DFT results

1. GeSSe in Cc: r²SCAN (remark: doubtful: it includes the strain energy of another functional's geometry) energy relative to the I212121 order 1.033 meV/atom
2. SSeSn in Pc: PBE+D3 (remark: doubtful: it relaxed to a cell whose proportions differ from the given one's by over 8%) energy relative to the I212121 order 1.456 meV/atom
3. ordered CdS0.5Se0.5 in P-4m2, P-4m2-type order, 67% pairs of dissimilar atoms: r²SCAN energy relative to the I212121 order 1.800 meV/atom
4. BeCOSi in Pmm2: AM05 (remark: doubtful: it includes the strain energy of another functional's geometry) energy relative to the I212121 order 11.11 meV/atom